Calculated properties

[HSE06 hybrid DFT] Ge hopping along Si¹⁺-Si²⁺-O at a Si(110)/SiO2 interface, model C (entry 38: Si-Si 2.36 Å, Si-O-Si 139°): formation energy relative to the atom in crystalline Si = 3.30 eV, energy change in the hop = -0.240 eV, migration barrier = 0.39 eV
[HSE06 hybrid DFT] Si hopping along Si⁰-Si¹⁺-O at a Si(110)/SiO2 interface, model B (entry 30: Si-Si 2.34 Å, Si-O-Si 133°): formation energy relative to the atom in crystalline Si = 3.47 eV
[HSE06 (VASP, on a learned potential's structure, mesh: 2)] P migration along the Si⁰–Si²⁺–O path at the Si(111)/SiO₂ interface under -3.1% strain (model A, entry 60, Si–Si distance 2.39 Å, Si–O–Si angle 147°): formation energy relative to the atom in crystalline Si = 1.25 eV
[HSE06 (CP2K, on relaxed structures)] arsenic jump along the Si²⁺–O–Si⁴⁺ bridge at a rough interface between Si(001) and SiO₂ (across 15, Si–O–Si angle of 142°): formation energy relative to the atom in crystalline Si = 1.52 eV
[HSE06 hybrid DFT] carbon diffusing along Si³⁺–O–Si⁴⁺ bridge 1 (bond angle 125°) in SiO₂/Si(110) interface model A strained by -0.1%: formation energy relative to the atom in crystalline Si = 2.81 eV, energy change in the hop = 1.14 eV, migration barrier = 1.95 eV
[HSE06 (CP2K, on relaxed structures, arrangements: 3)] B hopping along Si³⁺-O-Si⁴⁺ at a Si(001)/SiO2 interface, model B (across 5: Si-O-Si 137°): formation energy relative to the atom in crystalline Si = 1.97 eV
[r2SCAN (VASP, relaxed, arrangements: 3)] O hopping along Si³⁺-O-Si³⁺ at a Si(111)/SiO2 interface, model E (across 12: Si-O-Si 128°): formation energy relative to the atom in crystalline Si = 4.20 eV